Simulation summary

At the AM05 level, Hf_Nb in palmierite-type Ba3Nb2O8 (on 1 of 4 sublattice sites) shows a substitution energy of 1.71 eV.
According to PET-OMat-S (machine-learned potential), Se_Sb (site 1 of 2) in In2AsSb (P1) (on 1 of 8 sublattice sites) has a substitution energy of -0.75 eV.
At the r2SCAN meta-GGA level, Pd_Cu in CuMoO4-III (P-1) (on 1 of 4 sublattice sites) (remark: not the ground state; doubtful) shows a substitution energy of 0.96 eV.
According to GGA-PBEsol, Y substituting for Sc in ScCuIn (P63/mmc) (1 in 12) has a substitution energy of 0.03 eV.
At the GGA-PBEsol level, Hg_In in chalcopyrite AgInS2 (I-42d) (on 1 of 10 sublattice sites) shows a substitution energy of 1.66 eV.
According to PET-OMAD-S (machine-learned potential), C_B (site 3 of 4) in FeCo2NiB4 (Pm) (on 1 of 16 sublattice sites) has a substitution energy of 2.04 eV.
According to r2SCAN meta-GGA, Sb_Sn (site 2 of 2) in SnGeO4 (Pmmm) (on 1 of 6 sublattice sites) (remark: doubtful) has a substitution energy of 1.96 eV.
At the DFT-LDA level, Zn_Au in PdAuAg6 (P-6m2) (on 1 of 6 sublattice sites) (remark: doubtful: it includes the strain energy of another functional's geometry) shows a substitution energy of -0.10 eV.
According to r2SCAN+SOC, Al_Zn (6-fold site) in SrZn5 (P6/mmm) (on 1 of 30 sublattice sites) (remark: doubtful: it includes the strain energy of another functional's geometry) has a substitution energy of 0.04 eV.
At the GGA-PBEsol level, N_O (next to 4 La) in pyrochlore La2Ir2O7 (on 1 of 28 sublattice sites) shows a substitution energy of 4.52 eV.
According to vdW-DF3-opt2, As_Te (site 2 of 2) in Ge7S3Se2Te2 (P1) (on 1 of 4 sublattice sites) (remark: doubtful: it includes the strain energy of another functional's geometry) has a substitution energy of 0.44 eV.
At the r2SCAN meta-GGA level, Se_Br (next to 2 Lu) in a sheet of LuScS2Br2 (on 1 of 12 sublattice sites) shows a substitution energy of 2.53 eV.